First-principles data

r2SCAN run on near-interfacial V_O defect containing 2 added H atoms, a-ZrO2 on a-Al2O3, 0.1 Å deep in a-Al2O3, measured from interface 1 (remark: one site in one model; includes a wider rearrangement of the stack; a lower structure may be missing; the passivant doesn't stay bonded at the defect; not checked against measurements) finished: −ΔE for the capture of 2 free H atoms, EF at the VBM of a-ZrO2 = 9.33 eV, binding energy of 2 H relative to free atoms (positive = bound), with the Fermi level at midgap of amorphous ZrO2 = 5.34 eV
HSE06 run on near-interface Si vacancy bearing 2 H atoms in the Si2N2O/Si(001) stack, distance from interface 1 into the Si: 3.5 Å (remark: one site in one model; not checked against measurements) finished: E_bind(2 H) referenced to free atoms, positive for binding, q = -2 for both initial and final states = 6.36 eV
HISS run on a regular Ge-Ge bond with added 2 H near the interface of GeO2 on Ge(001) (model 2), 0.0 Å into the Ge from interface 1 (remark: one site in one model; the defect moves or rebonds away from this site; not checked against measurements) finished: E_bind(2 H) referenced to free atoms, positive for binding, q = 0 for both initial and final states = 4.75 eV, binding energy relative to 2 free H atoms (positive if bound), Fermi level at mid-gap of Ge = 4.75 eV, binding energy of 2 H atoms with respect to free atoms, positive for bound, Fermi level at the Ge conduction-band edge = 4.75 eV
HSE06 run on O vacancy with added 2 H near the interface of HfO2/SiO2 on Si(001), interface 1 (upper Si(001) against SiO2) + 0.1 Å into a-SiO2 (remark: one site in one model; not checked against measurements) finished: E_bind(2 H) referenced to free atoms, positive for binding, q = 0 for both initial and final states = 4.62 eV, energy to remove 2 H atoms to the free-atom limit, Fermi level at the top of the Si valence band = 4.62 eV, binding energy relative to 2 free H atoms (positive if bound), Fermi level at mid-gap of Si = 4.62 eV, binding energy of 2 H atoms with respect to free atoms, positive for bound, Fermi level at the Si conduction-band edge = 4.62 eV